At the r²SCAN+rVV10 level, the CdCl2(0001)/GeSe(100) interface shows an interface separation energy of 0.227 J/m², a closest atomic contact across the interface of 3.39 angstrom and an interface dipole potential step ΔV of -0.0747 eV. According to r²SCAN+rVV10, the ZrB12(100)/NdRhO3(100) interface (remark: this method failed a lab check: work of separation) has an interface separation energy of 3.50 J/m². At the r²SCAN+rVV10 level, the Sr3GeO(010)/SrO(100) interface shows an interface separation energy of 0.877 J/m², a closest atomic contact across the interface of 2.37 angstrom and an interface dipole potential step ΔV of 0.942 eV. At the r²SCAN+rVV10 level, the Zr5Ge3(10-10)/CdTe(110) interface (remark: this method failed a lab check: work of separation) shows an interface separation energy of 1.89 J/m². At the r²SCAN+rVV10 level, the Sb2Se3(101)/BaSnO3(100) interface, lattice match 2 shows an interface separation energy of 0.742 J/m², a closest atomic contact across the interface of 2.11 angstrom and an interface dipole potential step ΔV of 1.06 eV. At the r²SCAN+rVV10 level, the RbLaO2(10-11)/InSe(0001) [P6_3/mmc] interface shows an interface separation energy of 0.204 J/m², a closest atomic contact across the interface of 3.25 angstrom and an interface dipole potential step ΔV of -1.22 eV. At the r²SCAN+rVV10 level, the SiC2N4(100)/CuGaSe2(110) interface, lattice match 2 shows an interface separation energy of 0.513 J/m², a closest atomic contact across the interface of 1.88 angstrom and an interface dipole potential step ΔV of -0.120 eV. At the r²SCAN+rVV10 level, the MoSi2(101)/InAs(110) interface (remark: this method failed a lab check: work of separation) shows an interface separation energy of 1.42 J/m². According to r²SCAN+rVV10, Fm-3m CaF2(110) on P42/mnm MnF2(100), fit 2 has an interface separation energy of 0.732 J/m², a closest atomic contact across the interface of 2.02 angstrom and an interface dipole potential step ΔV of -2.12 eV. At the r²SCAN+rVV10 level, P21/c SrNb2O6(010) on F-43m GaAs(110) shows an interface separation energy of 0.549 J/m², a closest atomic contact across the interface of 2.00 angstrom and an interface dipole potential step ΔV of -1.04 eV. According to r²SCAN+rVV10, Fm-3m Ca(100) on Pnma Cr3C2(001) has an interface separation energy of 1.95 J/m², a closest atomic contact across the interface of 2.86 angstrom and a contact potential Vc of -1.95 eV. At the r²SCAN+rVV10 level, the BaO(100)/K2Pt(111) interface shows an interface separation energy of 0.332 J/m², a closest atomic contact across the interface of 2.78 angstrom and an interface dipole potential step ΔV of 0.356 eV.